Relaxed structures from a DFT study of interstitial H near the interface of HfO2 on GaN(0001)

They can include metastable forms and reference structures, such as a clean host or a free molecule. Learned potentials proposed many of the starting structures, and made any amorphous part.

A periodic cell (Ga75H5Hf36N75O73, charge +1), relaxed in r2SCAN:
264
Lattice="11.4785 0 0 -0.4415 11.47 0 0.3635 -0.1144 23.3649" pbc="T T T"
N 6.723 0.442 0.065
N 0.587 1.639 0.132
N 8.924 2.622 0.056
N 5.76 3.437 0.061
N 2.559 4.027 0.141
N 10.957 4.748 0.148
N 4.875 6.417 0.134
N 10.271 7.886 0.082
N 1.001 10.281 0.104
N 1.846 7.063 0.198
N 7.016 8.65 0.206
N 4.167 9.37 0.191
N 3.654 1.019 0.305
N 8.006 5.658 0.263
N 9.334 10.955 0.297
Ga 4.357 4.609 0.747
Ga 0.553 8.464 0.72
Ga 8.838 9.097 0.701
Ga 2.801 10.628 0.748
Ga 8.483 0.868 0.786
Ga 5.386 1.663 0.829
Ga 10.709 2.937 0.796
Ga 7.537 3.814 0.779
Ga 1.234 5.295 0.827
Ga 9.826 6.135 0.828
Ga 5.844 10.101 0.835
Ga 2.244 2.24 0.9
Ga 3.559 7.651 0.928
Ga 6.638 6.875 0.961
Ga -0.332 11.43 0.951
N 8.451 0.783 2.743
N 7.554 3.836 2.746
N 4.424 4.6 2.73
N 0.496 8.42 2.711
N 8.871 9.159 2.705
N 2.719 10.696 2.737
N 5.36 1.566 2.767
N 2.252 2.279 2.825
N 10.654 3.022 2.771
N 1.33 5.342 2.778
N 9.754 6.125 2.779
N 3.563 7.649 2.84
N 5.812 9.998 2.785
N 6.648 6.877 2.855
N -0.391 11.445 2.85
Ga 6.691 0.3 3.415
Ga 3.596 1.003 3.4
Ga 8.88 2.556 3.406
Ga 5.776 3.353 3.39
Ga 2.672 4.082 3.407
Ga 11.055 4.819 3.412
Ga 8 5.605 3.435
Ga 4.872 6.357 3.44
Ga 1.773 7.131 3.408
Ga 10.204 7.918 3.38
Ga 7.121 8.691 3.407
Ga 4.042 9.45 3.406
Ga 0.964 10.171 3.41
Ga 9.296 10.933 3.397
Ga 0.48 1.77 3.453
N 5.771 3.325 5.344
N 10.181 7.902 5.346
N 6.67 0.262 5.36
N 3.575 1.006 5.352
N 0.461 1.776 5.391
N 8.86 2.545 5.37
N 2.669 4.079 5.362
N 11.05 4.831 5.373
N 7.975 5.603 5.385
N 4.881 6.367 5.379
N 1.778 7.13 5.368
N 7.104 8.665 5.365
N 4.018 9.425 5.356
N 0.921 10.178 5.363
N 9.294 10.942 5.354
Ga 11.502 -0.02 5.99
Ga 8.433 0.752 6.008
Ga 5.342 1.533 5.974
Ga 2.238 2.281 5.974
Ga 10.619 3.054 6.026
Ga 7.533 3.816 6.007
Ga 4.439 4.584 5.987
Ga 1.334 5.346 6.004
Ga 9.741 6.125 6.005
Ga 6.646 6.886 6.01
Ga 3.551 7.645 5.99
Ga 0.453 8.402 6.01
Ga 8.865 9.167 6.021
Ga 5.779 9.942 5.988
Ga 2.687 10.689 5.986
N 11.489 -0.014 7.942
N 5.343 1.518 7.919
N 2.224 2.269 7.918
N 4.43 4.577 7.928
N 3.542 7.634 7.948
N 5.762 9.931 7.935
N 2.668 10.674 7.931
N 8.427 0.732 7.965
N 10.61 3.05 7.996
N 7.52 3.805 7.969
N 1.316 5.341 7.97
N 9.716 6.121 7.966
N 6.627 6.883 7.975
N 0.425 8.396 7.968
N 8.857 9.165 7.984
Ga 3.571 0.998 8.512
Ga 2.667 4.052 8.533
Ga 6.651 0.231 8.576
Ga 0.47 1.752 8.584
Ga 8.836 2.513 8.591
Ga 5.734 3.3 8.569
Ga 11.015 4.853 8.618
Ga 7.955 5.602 8.585
Ga 4.852 6.351 8.587
Ga 1.771 7.141 8.57
Ga 7.084 8.681 8.611
Ga 4.006 9.417 8.576
Ga 0.89 10.187 8.564
Ga 9.311 10.937 8.645
Ga 10.147 7.883 8.666
N 3.592 0.986 10.427
N 6.654 0.219 10.524
N 5.704 3.299 10.53
N 2.664 4.033 10.462
N 7.915 5.587 10.543
N 1.752 7.143 10.527
N 3.998 9.413 10.536
N 0.879 10.19 10.504
N 0.479 1.749 10.556
N 8.816 2.493 10.573
N 10.969 4.859 10.619
N 4.821 6.332 10.564
N 7.071 8.697 10.557
N 9.326 10.936 10.618
N 10.127 7.863 10.658
Ga 1.329 5.305 11.032
Ga 5.328 1.492 11.132
Ga 2.297 2.242 11.064
Ga 10.61 3.028 11.076
Ga 7.467 3.789 11.062
Ga 6.606 6.911 11.075
Ga 3.522 7.649 11.135
Ga 0.43 8.435 11.135
Ga 2.658 10.704 11.061
Ga 8.392 0.678 11.177
Ga 4.382 4.54 11.199
Ga 5.735 9.953 11.244
Ga 11.532 -0.036 11.281
Ga 8.817 9.168 11.349
Ga 9.603 6.11 11.352
O 1.69 5.301 12.808
O 5.36 1.331 12.934
O 2.439 2.061 12.906
O 10.57 2.777 12.941
O 7.417 3.688 12.946
O 6.495 6.965 12.917
H 8.783 9.251 12.906
O 2.577 10.865 12.873
H 3.067 4.563 13.026
O 3.475 7.754 13.05
O 0.672 8.558 13.011
O 8.302 0.635 13.112
O 4.052 4.344 13.117
O 5.692 9.938 13.119
O 0.331 -0.01 13.163
O 9.032 6.122 13.202
Hf 1.675 6.979 13.825
Hf 0.736 1.9 13.922
Hf 8.797 2.486 13.92
Hf 3.934 0.777 14.093
Hf 7.01 5.355 14.121
Hf 5.204 8.098 14.143
Hf 1.261 10.128 14.351
Hf 6.98 11.02 14.645
O 0.062 5.964 14.703
O 5.189 6.124 14.69
O 8.846 4.182 15.043
O 6.897 8.954 14.965
Hf 9.65 6.27 15.12
O 1.943 0.778 15.172
O 1.492 3.265 15.186
O 3.133 10.411 15.179
Hf 4.109 4.506 15.332
O 10.421 1.857 15.392
O 2.601 5.94 15.371
O 5.673 0.283 15.525
O 1.472 8.244 15.512
O 7.802 1.695 15.566
O 4.187 2.377 15.556
O 6.117 4.083 15.684
O 7.652 6.447 15.783
O -0.079 10.193 15.845
O 8.594 10.661 15.91
O 4.346 8.332 16.108
Hf 0.83 4.832 16.232
O 9.799 7.97 16.286
Hf 10.695 0.162 16.673
Hf 6.095 2.101 16.725
Hf 7.816 8.673 16.708
O 10.086 5.217 16.808
Hf 4.274 10.333 16.84
Hf 2.542 2.001 16.917
Hf 9.409 3.129 16.906
Hf 2.958 7.164 17.016
O 2.664 4.149 17.08
O 4.617 5.617 17.141
O 6.32 10.06 17.149
Hf 0.09 8.605 17.213
Hf 6.72 5.424 17.51
O 0.852 6.492 17.462
O 0.887 1.175 17.627
O 7.556 3.446 17.597
O 11.459 3.597 17.579
O 3.583 0.389 17.725
O 2.114 8.892 17.906
O 9.833 1.468 18.046
O 6.789 7.446 18.041
O 4.416 2.687 18.192
O 10.681 10.218 18.196
O 6.203 0.829 18.317
O 8.521 5.858 18.699
O 8.284 9.446 18.676
Hf 3.749 4.58 18.841
Hf 10.518 5.641 18.792
O 4.507 9.813 18.859
O 3.142 6.614 18.996
O 10.725 7.651 19.097
Hf 11.562 2.315 19.206
Hf 6.481 10.472 19.168
O 5.804 4.827 19.255
O 2.007 3.227 19.382
Hf 4.408 1.002 19.64
O 10.092 3.779 19.582
Hf 7.949 7.508 19.814
Hf 2.941 8.902 19.754
Hf 9.735 10.437 19.947
O 11.478 0.568 20.303
O 8.448 0.12 20.404
O 2.517 10.708 20.432
O 6.532 8.895 20.502
O 5.826 -0.014 20.74
O 5.59 2.422 20.716
O 1.501 7.927 20.9
O 3.867 4.663 20.988
O 1.259 5.269 21.033
O 9.975 5.96 20.987
O 9.155 8.685 20.979
O 2.887 1.565 21.127
O 4.096 7.859 21.071
O 7.937 3.415 21.232
Hf 6.12 4.338 21.199
O 6.891 6.393 21.206
O 11.27 9.834 21.198
O 11.584 2.871 21.289
Hf 10.968 7.784 21.286
Hf 7.185 1.294 21.474
Hf 2.039 3.401 21.506
Hf 1.5 -0.059 21.59
Hf 9.953 3.987 21.639
Hf 2.721 6.433 21.56
Hf 5.804 8.017 22.108
H 8.239 5.785 22.64
H 9.778 10.868 22.649
H 3.984 1.015 22.654

A periodic cell (Ga75H5Hf36N75O73, charge +1), relaxed in r2SCAN:
264
Lattice="11.4785 0 0 -0.4415 11.47 0 0.3635 -0.1144 23.3649" pbc="T T T"
N 6.719 0.438 0.06
N 0.584 1.638 0.129
N 8.921 2.621 0.057
N 5.755 3.431 0.06
N 2.555 4.022 0.144
N 10.957 4.745 0.148
N 4.873 6.413 0.13
N 10.265 7.884 0.077
N 0.996 10.279 0.099
N 1.843 7.06 0.196
N 7.011 8.647 0.199
N 4.164 9.367 0.189
N 3.651 1.015 0.305
N 8.004 5.654 0.259
N 9.331 10.953 0.295
Ga 4.354 4.605 0.744
Ga 0.549 8.461 0.716
Ga 8.832 9.094 0.698
Ga 2.798 10.624 0.745
Ga 8.479 0.866 0.781
Ga 5.383 1.659 0.828
Ga 10.706 2.936 0.796
Ga 7.531 3.811 0.778
Ga 1.233 5.293 0.829
Ga 9.824 6.131 0.826
Ga 5.841 10.096 0.831
Ga 2.243 2.236 0.901
Ga 3.557 7.647 0.924
Ga 6.635 6.873 0.956
Ga -0.335 11.428 0.95
N 8.453 0.78 2.739
N 7.556 3.833 2.745
N 4.426 4.598 2.728
N 0.497 8.417 2.708
N 8.872 9.156 2.703
N 2.72 10.692 2.736
N 5.362 1.562 2.766
N 2.254 2.276 2.826
N 10.658 3.019 2.771
N 1.333 5.34 2.779
N 9.757 6.122 2.777
N 3.565 7.647 2.837
N 5.814 9.994 2.782
N -0.389 11.443 2.849
N 6.651 6.875 2.851
Ga 6.693 0.295 3.412
Ga 3.598 0.999 3.4
Ga 8.883 2.552 3.403
Ga 5.778 3.35 3.389
Ga 2.675 4.08 3.407
Ga 11.058 4.817 3.413
Ga 8.002 5.603 3.432
Ga 4.874 6.355 3.438
Ga 1.776 7.129 3.408
Ga 10.206 7.916 3.379
Ga 7.123 8.688 3.405
Ga 4.044 9.447 3.404
Ga 0.966 10.168 3.409
Ga 9.298 10.93 3.395
Ga 0.484 1.768 3.454
N 5.778 3.322 5.342
N 10.187 7.899 5.346
N 6.678 0.257 5.357
N 3.581 1.003 5.351
N 0.471 1.773 5.392
N 8.87 2.54 5.367
N 2.677 4.077 5.361
N 11.059 4.829 5.373
N 7.983 5.603 5.382
N 4.888 6.366 5.377
N 1.786 7.126 5.369
N 7.11 8.663 5.364
N 4.025 9.422 5.356
N 0.927 10.175 5.363
N 9.302 10.938 5.352
Ga 11.509 -0.023 5.99
Ga 8.439 0.748 6.005
Ga 5.349 1.527 5.968
Ga 2.248 2.28 5.977
Ga 10.63 3.052 6.025
Ga 7.544 3.814 5.998
Ga 4.446 4.583 5.985
Ga 1.345 5.342 6.008
Ga 9.751 6.121 6.006
Ga 6.652 6.885 6.009
Ga 3.558 7.642 5.992
Ga 0.461 8.398 6.01
Ga 8.871 9.163 6.022
Ga 5.786 9.939 5.99
Ga 2.693 10.685 5.985
N 11.5 -0.016 7.944
N 5.353 1.511 7.913
N 2.24 2.272 7.923
N 4.446 4.579 7.926
N 5.772 9.928 7.94
N 2.678 10.671 7.931
N 8.437 0.726 7.963
N 10.63 3.049 7.995
N 7.54 3.802 7.956
N 1.336 5.335 7.976
N 9.732 6.115 7.968
N 6.636 6.884 7.976
N 3.552 7.632 7.95
N 0.436 8.391 7.968
N 8.866 9.161 7.986
Ga 3.581 0.995 8.509
Ga 5.754 3.297 8.547
Ga 2.691 4.052 8.547
Ga 6.66 0.229 8.577
Ga 0.488 1.75 8.585
Ga 8.856 2.507 8.578
Ga 11.037 4.851 8.627
Ga 7.966 5.601 8.578
Ga 4.862 6.351 8.592
Ga 1.782 7.136 8.577
Ga 7.094 8.679 8.62
Ga 4.016 9.414 8.579
Ga 0.9 10.182 8.563
Ga 9.322 10.933 8.645
Ga 10.158 7.879 8.666
N 3.601 0.981 10.426
N 6.662 0.218 10.535
N 5.733 3.293 10.49
N 2.711 4.032 10.488
N 7.922 5.586 10.531
N 1.762 7.138 10.531
N 4.009 9.412 10.537
N 0.889 10.184 10.504
N 0.506 1.749 10.559
N 8.847 2.482 10.553
N 11.005 4.857 10.629
N 4.83 6.339 10.577
N 7.08 8.697 10.572
N 9.339 10.934 10.621
N 10.136 7.859 10.654
Ga 7.497 3.776 11.033
Ga 5.339 1.495 11.101
Ga 2.32 2.245 11.078
Ga 10.631 3.026 11.07
Ga 1.37 5.297 11.076
Ga 6.619 6.91 11.09
Ga 0.438 8.428 11.135
Ga 2.666 10.698 11.056
Ga 8.407 0.678 11.177
Ga 4.431 4.549 11.203
Ga 3.522 7.653 11.15
Ga 11.547 -0.036 11.278
Ga 9.615 6.099 11.343
Ga 5.74 9.951 11.257
Ga 8.834 9.164 11.354
O 1.806 5.314 12.827
O 5.286 1.549 12.93
O 2.472 2.119 12.927
O 10.597 2.775 12.936
O 7.509 3.652 12.904
O 6.437 6.958 12.935
H 8.797 9.247 12.911
O 2.581 10.89 12.868
O 0.664 8.559 13.012
O 8.289 0.631 13.114
H 5.059 3.22 13.092
O 3.445 7.811 13.058
O 5.651 10.005 13.133
O 0.35 0.001 13.159
O 4.841 4.198 13.151
O 9.012 6.105 13.156
Hf 1.653 6.958 13.826
Hf 0.757 1.911 13.919
Hf 8.829 2.471 13.92
Hf 3.925 0.764 14.108
Hf 6.835 5.271 14.06
Hf 5.161 8.117 14.164
Hf 1.257 10.114 14.348
O 0.006 5.96 14.681
O 5.048 6.157 14.696
Hf 6.974 11.031 14.661
O 8.805 4.156 15.047
O 6.872 8.965 14.951
Hf 9.556 6.226 15.075
O 1.977 0.776 15.16
O 1.475 3.261 15.214
O 3.135 10.383 15.168
O 10.424 1.855 15.389
Hf 4.043 4.532 15.373
O 2.531 5.944 15.409
O 5.646 0.305 15.504
O 4.162 2.398 15.547
O 1.447 8.246 15.531
O 7.789 1.691 15.572
O 6.068 4.105 15.726
O 7.558 6.415 15.72
O -0.096 10.198 15.826
O 8.587 10.653 15.906
O 4.321 8.339 16.142
Hf 0.773 4.845 16.226
O 9.748 7.943 16.262
Hf 10.682 0.163 16.672
Hf 6.074 2.112 16.729
Hf 7.795 8.67 16.688
O 10.041 5.21 16.796
Hf 4.266 10.348 16.843
Hf 2.527 2.011 16.922
Hf 9.379 3.123 16.906
Hf 2.913 7.182 17.033
O 2.62 4.153 17.099
O 4.573 5.613 17.144
O 6.309 10.081 17.13
Hf 0.04 8.591 17.192
Hf 6.7 5.423 17.493
O 0.798 6.484 17.477
O 0.867 1.184 17.614
O 7.529 3.437 17.604
O 11.422 3.609 17.591
O 3.559 0.387 17.724
O 2.051 8.882 17.933
O 9.813 1.461 18.045
O 6.78 7.446 18.019
O 4.389 2.688 18.187
O 10.659 10.213 18.183
O 6.167 0.822 18.305
O 8.485 5.839 18.695
O 8.263 9.445 18.665
Hf 3.718 4.58 18.849
Hf 10.485 5.63 18.781
O 4.489 9.794 18.847
O 3.113 6.613 19.006
O 10.652 7.646 19.089
Hf 11.541 2.317 19.206
O 5.776 4.828 19.246
Hf 6.462 10.467 19.161
O 1.987 3.214 19.39
Hf 4.384 1.005 19.643
O 10.066 3.772 19.589
Hf 7.947 7.51 19.796
Hf 2.915 8.905 19.76
Hf 9.718 10.436 19.939
O 11.464 0.565 20.295
O 8.427 0.117 20.393
O 2.506 10.715 20.431
O 6.516 8.887 20.487
O 5.807 -0.016 20.731
O 5.574 2.421 20.709
O 1.475 7.919 20.898
O 3.853 4.66 20.992
O 1.248 5.258 21.035
O 9.957 5.956 20.985
O 9.132 8.694 20.982
O 2.874 1.564 21.135
O 4.078 7.864 21.076
O 7.92 3.407 21.23
Hf 6.106 4.342 21.185
O 6.883 6.392 21.193
O 11.256 9.833 21.189
O 11.562 2.863 21.291
Hf 10.943 7.783 21.281
Hf 7.167 1.293 21.469
Hf 2.016 3.396 21.519
Hf 1.484 -0.058 21.589
Hf 9.935 3.983 21.641
Hf 2.705 6.431 21.555
Hf 5.797 8.01 22.098
H 8.237 5.783 22.637
H 9.776 10.862 22.646
H 3.978 1.012 22.655

A periodic cell (Ga75H5Hf36N75O73, net moment 1 μB), relaxed in r2SCAN:
264
Lattice="11.4785 0 0 -0.4415 11.47 0 0.3635 -0.1144 23.3649" pbc="T T T"
N 8.921 2.621 0.041
N 5.754 3.432 0.047
N 6.72 0.441 0.05
N 0.588 1.635 0.114
N 2.553 4.022 0.135
N 10.956 4.743 0.136
N 4.872 6.412 0.118
N 10.267 7.883 0.07
N 0.996 10.279 0.091
N 8.005 5.652 0.248
N 1.841 7.058 0.189
N 7.012 8.646 0.191
N 4.164 9.366 0.178
N 3.653 1.014 0.299
N 9.33 10.953 0.286
Ga 4.354 4.605 0.74
Ga 0.55 8.461 0.714
Ga 8.832 9.094 0.698
Ga 2.798 10.623 0.743
Ga 8.479 0.866 0.776
Ga 5.384 1.66 0.825
Ga 10.706 2.934 0.79
Ga 7.531 3.809 0.773
Ga 1.231 5.291 0.826
Ga 9.824 6.131 0.822
Ga 5.842 10.097 0.826
Ga 2.244 2.234 0.896
Ga 3.555 7.646 0.922
Ga -0.336 11.427 0.945
Ga 6.637 6.871 0.953
N 8.453 0.78 2.732
N 7.556 3.833 2.737
N 4.425 4.598 2.721
N 0.496 8.418 2.703
N 8.872 9.156 2.698
N 2.72 10.692 2.73
N 5.362 1.562 2.76
N 2.254 2.275 2.818
N 10.658 3.018 2.762
N 1.332 5.34 2.773
N 9.757 6.122 2.77
N 6.65 6.875 2.846
N 3.565 7.646 2.832
N 5.813 9.994 2.776
N -0.389 11.443 2.843
Ga 6.693 0.295 3.411
Ga 3.598 0.999 3.398
Ga 8.883 2.552 3.401
Ga 5.778 3.35 3.387
Ga 2.675 4.079 3.405
Ga 11.057 4.816 3.412
Ga 8.003 5.602 3.431
Ga 4.874 6.354 3.437
Ga 1.775 7.128 3.407
Ga 10.206 7.915 3.378
Ga 7.122 8.688 3.405
Ga 4.044 9.447 3.404
Ga 0.965 10.167 3.409
Ga 9.298 10.93 3.394
Ga 0.484 1.768 3.452
N 3.581 1.002 5.35
N 5.778 3.322 5.34
N 10.187 7.898 5.344
N 6.678 0.257 5.355
N 0.471 1.772 5.389
N 8.87 2.539 5.364
N 2.677 4.076 5.358
N 11.059 4.828 5.371
N 7.984 5.603 5.38
N 4.887 6.365 5.376
N 1.785 7.126 5.367
N 7.11 8.663 5.363
N 4.025 9.421 5.355
N 0.927 10.174 5.362
N 9.302 10.938 5.351
Ga 11.509 -0.023 5.992
Ga 8.44 0.748 6.006
Ga 5.349 1.527 5.969
Ga 2.247 2.28 5.978
Ga 10.63 3.051 6.027
Ga 7.544 3.814 5.999
Ga 4.446 4.582 5.985
Ga 1.345 5.341 6.009
Ga 9.751 6.121 6.008
Ga 6.653 6.885 6.01
Ga 3.558 7.642 5.993
Ga 0.46 8.398 6.012
Ga 8.871 9.163 6.022
Ga 5.786 9.938 5.991
Ga 2.693 10.685 5.987
N 11.499 -0.015 7.948
N 5.352 1.512 7.916
N 2.239 2.272 7.926
N 4.444 4.579 7.928
N 5.771 9.929 7.942
N 2.676 10.671 7.934
N 8.436 0.726 7.966
N 10.629 3.049 7.998
N 7.54 3.803 7.959
N 1.336 5.335 7.978
N 9.732 6.115 7.972
N 6.635 6.884 7.979
N 3.551 7.633 7.953
N 0.434 8.391 7.972
N 8.864 9.162 7.988
Ga 3.58 0.995 8.51
Ga 5.753 3.298 8.549
Ga 2.689 4.053 8.549
Ga 6.66 0.229 8.579
Ga 0.487 1.751 8.589
Ga 8.855 2.508 8.581
Ga 11.038 4.851 8.632
Ga 7.966 5.601 8.581
Ga 4.861 6.351 8.592
Ga 1.78 7.135 8.58
Ga 7.093 8.68 8.621
Ga 4.015 9.414 8.58
Ga 0.898 10.181 8.566
Ga 9.322 10.933 8.648
Ga 10.155 7.879 8.67
N 3.602 0.98 10.43
N 6.662 0.218 10.541
N 5.733 3.294 10.496
N 2.712 4.031 10.493
N 7.922 5.587 10.539
N 1.761 7.137 10.539
N 4.009 9.413 10.543
N 0.889 10.182 10.51
N 0.507 1.746 10.568
N 8.847 2.481 10.56
N 11.005 4.857 10.64
N 4.829 6.34 10.58
N 7.079 8.7 10.577
N 9.339 10.933 10.627
N 10.132 7.859 10.665
Ga 7.498 3.777 11.036
Ga 5.339 1.496 11.103
Ga 2.321 2.245 11.08
Ga 10.632 3.026 11.073
Ga 1.371 5.295 11.082
Ga 6.617 6.912 11.088
Ga 0.435 8.426 11.138
Ga 2.665 10.698 11.056
Ga 8.407 0.677 11.179
Ga 4.431 4.551 11.206
Ga 3.521 7.653 11.152
Ga 11.546 -0.038 11.281
Ga 5.739 9.952 11.26
Ga 9.614 6.098 11.355
Ga 8.831 9.165 11.359
O 1.821 5.309 12.834
O 5.288 1.55 12.935
O 2.477 2.115 12.933
O 10.597 2.774 12.944
O 7.508 3.65 12.912
O 6.43 6.966 12.935
H 8.785 9.255 12.918
O 2.583 10.889 12.872
O 0.663 8.562 13.019
O 8.288 0.629 13.124
H 5.068 3.222 13.103
O 3.441 7.817 13.066
O 5.65 10.01 13.143
O 0.351 -0.002 13.169
O 4.849 4.2 13.167
O 8.98 6.101 13.176
Hf 1.653 6.957 13.824
Hf 0.758 1.908 13.917
Hf 8.829 2.469 13.922
Hf 3.925 0.766 14.107
Hf 6.842 5.281 14.056
Hf 5.159 8.122 14.164
Hf 1.259 10.113 14.349
O 0.003 5.957 14.678
O 5.054 6.164 14.702
Hf 6.975 11.028 14.664
O 6.874 8.961 14.954
O 8.814 4.151 15.057
Hf 9.555 6.223 15.085
O 1.978 0.778 15.166
O 1.472 3.258 15.215
O 3.136 10.384 15.172
O 10.426 1.849 15.392
Hf 4.049 4.534 15.369
O 2.532 5.944 15.409
O 5.646 0.309 15.506
O 4.163 2.401 15.549
O 1.449 8.242 15.535
O 7.791 1.692 15.58
O 6.072 4.109 15.732
O 7.561 6.414 15.73
O -0.093 10.195 15.829
O 8.59 10.649 15.909
O 4.322 8.344 16.147
Hf 0.775 4.843 16.224
O 9.749 7.942 16.265
Hf 10.684 0.161 16.671
Hf 6.075 2.115 16.728
Hf 7.795 8.666 16.691
O 10.045 5.209 16.803
Hf 4.268 10.353 16.844
Hf 2.525 2.014 16.923
Hf 9.38 3.121 16.91
Hf 2.914 7.184 17.03
O 2.622 4.155 17.097
O 4.573 5.616 17.143
O 6.312 10.083 17.129
Hf 0.042 8.589 17.195
Hf 6.699 5.422 17.496
O 0.798 6.481 17.479
O 0.869 1.177 17.616
O 7.531 3.437 17.61
O 11.427 3.6 17.582
O 3.558 0.389 17.726
O 2.049 8.883 17.935
O 9.814 1.456 18.046
O 6.776 7.447 18.023
O 4.39 2.69 18.186
O 10.66 10.212 18.184
O 6.165 0.821 18.302
O 8.487 5.845 18.693
O 8.263 9.445 18.665
Hf 3.718 4.582 18.847
Hf 10.488 5.634 18.784
O 4.489 9.793 18.845
O 3.113 6.614 19.003
O 10.656 7.65 19.086
Hf 11.542 2.315 19.204
O 5.773 4.83 19.247
Hf 6.462 10.467 19.162
O 1.986 3.209 19.383
Hf 4.385 1.008 19.643
O 10.066 3.772 19.582
Hf 7.944 7.51 19.799
Hf 2.915 8.906 19.761
Hf 9.718 10.437 19.938
O 11.461 0.566 20.296
O 8.426 0.118 20.39
O 2.511 10.717 20.432
O 6.514 8.887 20.486
O 5.808 -0.014 20.728
O 5.574 2.423 20.705
O 1.475 7.917 20.894
O 3.85 4.658 20.987
O 1.25 5.257 21.02
O 9.959 5.958 20.978
O 9.133 8.695 20.979
O 2.873 1.567 21.128
O 4.078 7.862 21.07
O 7.919 3.412 21.221
Hf 6.105 4.345 21.191
O 6.884 6.39 21.188
O 11.26 9.833 21.18
O 11.561 2.866 21.284
Hf 10.944 7.785 21.282
Hf 7.169 1.298 21.466
Hf 2.015 3.396 21.517
Hf 1.484 -0.057 21.59
Hf 9.934 3.982 21.641
Hf 2.707 6.428 21.552
Hf 5.793 8.013 22.103
H 3.983 1.009 22.648
H 8.237 5.784 22.627
H 9.773 10.863 22.637
